First-principles data

- ordered Sc0.6In0.2Al0.2N (space group #160), at 4 GPa: PBEsol mh* (harmonic average over directions) 0.631 m0